| crystal | case | method | remark | electron-impact ionization rate coefficient (Maxwellian electrons, kT = 2 eV) [m³/s] | electron-impact ionization rate coefficient (Maxwellian electrons, kT = 3 eV) [m³/s] | electron-impact ionization rate coefficient (Maxwellian electrons, kT = 5 eV) [m³/s] | electron-impact ionization rate coefficient (Maxwellian electrons, kT = 10 eV) [m³/s] |
|---|---|---|---|---|---|---|---|
| gaseous RhCp(CO)(PH3) | name: carbonyl(cyclopentadienyl)(phosphine)rhodium | binary-encounter-Bethe (BEB) theory on Hartree-Fock orbitals with an ωB97M-V threshold | not checked against measurements; Hartree-Fock's electronic state may differ from DFT's | 1.2e-15 | 6.8e-15 | 3.6e-14 | 1.7e-13 |